DFT results

indium monophosphide (InP), interstitial sodium, charge state +1 / DFT (r2SCAN) / onsite force constant Φii of the sodium atom along any direction 5.6 eV/Å²